formula; symmetry; case; method; remark; result
SiCl2CH3* on Si-terminated TiSi(210) (cell axes b < c < a); -; -; RPBE//rev-vdW-DF2; the same calculation in rev-vdW-DF2 missed its lab check; E_f (vs. CH4(g), SiH4(g), HCl(g), H2(g)) -1.55 eV
a-Rh80P20; -; melt-quenched, atoms at rest; r2SCAN + Kubo-Greenwood on PBEsol geometries; "this method missed its lab check on glasses; a learned potential made the glass"; ρ_res 97.1 μΩ·cm
monoclinic HfO2; -; La_Hf center, charge +1, spin 1, about C1 symmetry, nucleus: La with 7 O at 2.31 to 2.42 Å, part of the defect, 2.34 Å from the atom with the most spin; DD-PBE0 on HSE06 geometries; "a lower, rearranged state exists; the isotropic part lacks core polarization"; "isotropic hyperfine constant a_iso of ¹³⁹La 92.8 MHz; ¹³⁹La dipolar hyperfine term A_dip (A∥ = A_iso + 2A_dip) -17.4 MHz"
restructured pre-fluorinated wurtzite ZnO(10-10) carrying F, following adsorption of 4.5 HF nm⁻²; -; 1.34 nm² cell; rev-vdW-DF2//r2SCAN+rVV10; a rebuilt layer, which a real surface needn't reach; shift of the vacuum level from the unmodified surface, relative to the potential deep in the slab -0.51 eV
gaseous ZnEt2(OH2); -; name: aquadiethylzinc; B2GP-PLYP-D3(BJ)//ωB97X-D3(BJ); not checked against measurements; "vertical ionization potential 8.18 eV; ionization energy (adiabatic) 7.47 eV"
SiC; P63mc; 4H polytype, in shear on (10-11) along [-12-10], other stresses relaxed; r2SCAN; not checked against measurements; engineering shear strain at peak shear stress 31.5 %
cubic PtAl2; Fm-3m; nitrogen displaced off-center from the platinum lattice site; r2SCAN + defect scattering theory; not checked against measurements; dρ_0/dc (c → 0) 14.0 μΩ cm per at.%
amorphous TiO2 with 4.1 OH per nm²; -; "reaction O-H* + Hf(NMe2)4 → O-Hf(NMe2)3* + HNMe2 (Hf(NMe2)4 = tetrakis(dimethylamido)hafnium) at a full inhibitor layer of (dimethylamino)trimethylsilane (bound by SiMe3(NMe2) + H* → SiC3H9* + C2H7N; 3.4 per nm²), less one molecule per cell,, 1.46 nm² cell, gas at 10 Pa"; transition-state theory on r2SCAN+rVV10; "not checked against measurements; one patch of a glass that a learned potential made; with estimated vibrations"; log10 of the reaction probability per surface collision at 250 °C -1.7
the gas-phase dissociative electron attachment e⁻ + AsO2H → As(O)H + O⁻; -; -; r2SCAN-D4//ωB97X-D3(BJ); not checked against measurements; thermodynamic threshold (T = 0 K) 2.28 eV
electron-induced dipolar dissociation of gaseous SiCl2I2 into I⁻ and SiCl2I⁺; -; -; PBE0-D3(BJ)//ωB97X-D3(BJ); not checked against measurements; thermodynamic threshold (T = 0 K) 7.67 eV
ZrO2:Mg (Pca2₁, 3.12% cation-site substitution, 1.56% of O sites vacant for charge balance); -; (111) film at -2% biaxial strain, one quasi-random Zr31MgO63 cell; LDA; not checked against measurements; "a-axis lattice parameter 5.161 Å; b 4.988 Å; unit-cell dimension along the c axis 5.009 Å"
reaction cyclo[C(CHCH2)CCHCHCH]* → cyclo[C(CH)CCHCHCH]* + CH2* on Si-terminated IrSi(011) (axes b < a < c); -; -; rev-vdW-DF2; -; "d(C–C) at the saddle point for the bond being cleaved 2.19 Å; absolute value of the transition-state imaginary frequency, frozen slab 447 1/cm; net Bader charge of the adsorbate at the transition state -1.53 e; ZPE correction to the forward barrier -0.09 eV"
hydrogen-terminated silicon (111) with one Si-H bond per top-layer atom; -; etch step (*Si)GeBr3 + H2O(g) → *SiH + GeBr3(OH)(g) (H2O breaking the last Ge-Si back bond), 1.15 nm² cell; r2SCAN+rVV10; not checked against measurements; "E_ads of the reactant (negative if bound) -0.27 eV; ΔE_rxn with reactants and products at infinite separation 0.52 eV; energy of reaction from infinitely separated reactants to surface-bound products prior to desorption 0.18 eV; energy required to desorb the volatile reaction product 0.33 eV"
amorphous indium gallium zinc oxide (In:Ga:Zn = 1:2:1 in atomic ratio) with interstitial oxygen; -; at a site where it rests at charge 0 as a peroxide ion, with O bonded to Ga at 1.87 Å, Zn at 2.22 Å, and O bonded to Zn at 1.96 Å, In at 2.15 Å; HSE06; "a learned potential made the glass; not checked against measurements, and a related check on crystals missed; a single hole may be bound too weakly; one site in one model"; effective two-electron correlation energy (U_eff) -1.30 eV
the gas-phase dissociative electron attachment e⁻ + SnMe3(CH2tBu) → SnMe3 + CH2tBu⁻; -; -; B2GP-PLYP-D3(BJ)//ωB97X-D3(BJ); not checked against measurements; thermodynamic threshold (T = 0 K) 2.85 eV
α-cristobalite SiO2(101) with 4.9 single silanols per nm²; -; "reaction O-SiH2(NHtBu)* + H → O-SiH(NHtBu)* + H2 (hydrogen abstraction by a radical; following O-H* + SiH2(NHtBu)2 → O-SiH2(NHtBu)* + tBuNH2; the grafted Si is bonded to one O of the surface), 1.63 nm² cell"; r2SCAN+rVV10; "not checked against measurements; no saddle was found"; "activation barrier (from the start of the path) 0.00 eV; overall barrier for reaction and desorption, taken as the largest uphill energy difference from any earlier to any later state 0.06 eV"
Sc/V co-doped tetragonal ZrO2 (P42/nmc) with 9.38% Sc and 9.38% V on the cation sites; -; stress-free, one quasi-random Zr26Sc3V3O64 cell; HSE06; "not checked against measurements; the tetragonal cell is distorted, and is tetragonal only on average"; calculated E_g (counting any defect levels) 4.0 eV
bare Cu(111); -; reaction Si(nPr)(OMe)3 → Si(nPr)(OMe)2* + OMe* (Si(nPr)(OMe)3 = trimethoxy(propyl)silane), 1.48 nm² cell; RPBE//r2SCAN+rVV10; r2SCAN+rVV10 missed its lab check on barriers; "transition-state energy relative to the adsorbed state 1.61 eV; E_TS relative to the separated reactants 2.38 eV"
a free-standing (111) film of 5 cation layers cut from polar orthorhombic (Pca21) ZrO2; -; polar axis c, with 3 H2O taken up on each face and 1 × (H⁺ taken off on the positive face and H⁺ added on the negative face) per 46 Å² cell; r2SCAN+rVV10; "not checked against measurements; sensitive to the arrangement of H; the k-mesh can miss a band edge"; "ionization potential of the positively poled surface 5.90 eV; ionization energy of the negative polar surface 6.33 eV; electron affinity (positive polarization face) 1.47 eV; electron affinity (EA) on the face with negative polarisation charge 1.90 eV; calculated E_g (counting any surface states) 4.4 eV"
amorphous InGaZnO4 of low density (5.53 g/cm³); -; O atom (bonded to 2 In and 2 Zn at 1.89 to 2.38 Å), defect-free, quenched sample 1; r2SCAN with semicore states; "such values missed their lab check; a learned potential made the glass; the sign means little, as η is near 1"; ¹⁷O C_Q -2.11 MHz
clean Co(0001) surface; -; "C atom (in C3H7ClSi; bonded to 2 H and 2 C) of reacted Si(nPr)Cl3 (split into C3H7ClSi (on Co) and 2 × Cl (on Co)), coverage 1.19 per nm²"; RPBE ΔSCF on r2SCAN+rVV10 geometries; "not checked against measurements; other products may be lower; the hole is probably overscreened in this small cell; a charge-transfer final state, so the main line may lie higher"; core-level C 1s binding-energy shift (relative to C bonded to 2 H and 2 C in gaseous Si(nPr)Cl3, after adding the adsorbate-free surface's work function) -1.34 eV
diamond-cubic Ge; -; Ru_Ge center; DD-RSH-CAM; "an unsure finite-size correction; this method missed its lab check on levels"; zero-phonon transition energy for hole capture by the q = -1 defect 0.53 eV
bare α-Al2O3(0001); -; reaction Al* + 3 H(Me2amd)(g) → Al vacancy holding 3 H + Al(Me2amd)3(g) (Me2amd = N,N'-dimethylacetamidinate) at a top Al atom (originally bonded to 3 O), 1.37 nm² cell; r2SCAN+rVV10; this method missed its lab check on which materials etch; overall reaction energy per atom removed -1.08 eV
electron-induced dipolar dissociation of gaseous CoCl2Br into Cl⁻ and CoClBr⁺; -; -; B2GP-PLYP-D3(BJ)//ωB97X-D3(BJ); not checked against measurements; thermodynamic threshold (T = 0 K) 8.92 eV